[DFT-LDA] Zn2BiVO6 in P-1, P dopant on an O site (P_{O}) (site 1 of 6), 1 out of 24 (remark: doubtful: it includes the strain energy of another functional's geometry): energy of substitution = 6.32 eV
[AK13] Sr4HfCoO8 in Cmmm, neutral vacancy on the Sr sublattice (V_{Sr}) (site 2 of 2), 28-site supercell: net spin magnetisation per cell = 4 μ_B, largest atomic spin magnetic moment = 1.330 μ_B
[r2SCAN meta-GGA] In3Al2NP4 in Cm, neutral H interstitial, 30-atom cell: max. displacement of host atoms = 0.505 Å
[r2SCAN meta-GGA] Y4AlGa3O12 in P-1 (remark: doubtful): hole effective mass (harmonic mean over directions) = 3.090 m0
[DFT (PBEsol)] defect wurtzite HC2N3(110) surface, 3.9 Å slab: electron affinity (EA) = 3.89 eV
[rVV10] ordered ZrSe0.5Te1.5 in P-3m1, 2D sheet, 1-layer: calculated bandgap = 0.00 eV
[r2SCAN+rVV10] ordered NiGa0.8Al0.2(101) surface in P4/mmm, 8.5 Å slab: density of states within about 0.2 eV of the Fermi energy = 0.581 states/eV per atom
[TASK] Sn2NiF6 in P-3, 2D sheet, 2-layer slab: calculated bandgap = 2.78 eV
[r2SCAN+SOC] YSi3 in I4/mmm, Co dopant on a Si site (Co_{Si}) (site 2 of 2), 1 out of 24: density of states within about 0.4 eV of the Fermi energy = 0.342 states/eV per atom
[DFT (PBEsol)] Ta2NbP3, (10-10) film, about 10 Å thick ({11-20} on the underlying hexagonal axes), with Mo for the outermost Ta: density of states within about 0.2 eV of the Fermi energy = 0.624 states/eV per atom
[HSE06 hybrid DFT] V2AuS4 in Imm2 (remark: doubtful: it includes the strain energy of another functional's geometry): E_form = -0.85 eV/atom
[MACE-MPA-0 (machine-learned potential)] HfPtNiIn in F-43m (remark: without LO-TO splitting): highest phonon wavenumber at q = 0 (without LO–TO splitting) = 150 1/cm
[HSE06 hybrid DFT] WPt2Ni in I4/mmm: density of states within about 0.2 eV of the Fermi energy = 0.458 states/eV per atom, average v_F = 4.638 10⁵ m/s
[r2SCAN+D3(BJ)] MgCu2SnSe4 in P-42m, I dopant on a Se site (I_{Se}), 1 out of 16 (remark: doubtful: it includes the strain energy of another functional's geometry): energy of substitution = 0.65 eV
[mBEEF] Ca4MgS5 in Immm, neutral Ca self-interstitial (Ca_{i}), pure-element reservoirs, 30-atom supercell (remark: doubtful: it includes the strain energy of another functional's geometry): formation energy E_f = 2.92 eV
[DFT (PBEsol)] ScPtAu in I4mm, neutral vacancy on the Au sublattice (V_{Au}), pure-element reservoirs, 27-atom supercell: formation energy E_f = 1.43 eV
[DFT-LDA] BaIrPtGa2 in P4/nmm, neutral Ga vacancy (5-fold site), 30-atom cell: density of states within about 0.4 eV of the Fermi energy = 0.528 states/eV per atom
[PBEsol+SOC] La4MnOSe6 in P63mc, Sr substituting for La (site 1 of 2), 1 in 8: net spin magnetisation per cell = 9.013 μ_B, largest atomic spin magnetic moment = 4.118 μ_B, maximum on-site orbital magnetic moment (absolute value) = 0.026 μ_B
[r2SCAN meta-GGA] Sc3P2 in Pnma: cell length a = 6.944 Å, cell length b = 3.773 Å, lattice parameter c = 14.43 Å
[DFT (PBEsol)] MgCdZnTe3, (010) surface slab, roughly 9 angstroms thick, using the ordered phase's crystallographic axes, outermost tellurium atoms replaced by sulfur: electron affinity (EA) = 4.19 eV
[BEEF-vdW] Zr2AlSi2 in Immm (remark: doubtful: it includes the strain energy of another functional's geometry): E_form = -0.75 eV/atom
[HSE06 hybrid DFT] CsRbNa2Se2 in P4mm: calculated widest DOS gap near the Fermi level E_F = 2.903 eV, calculated HOMO-LUMO gap = 2.903 eV
[r2SCAN+D3(BJ)] Sn2WMo2S10 in Cm, 2D sheet, 1-layer: calculated bandgap = 0.45 eV
[DFT (PBEsol)] Pt5Cu in C2/m, (100) surface, 11.6 Å film: E_vac − E_F = 5.83 eV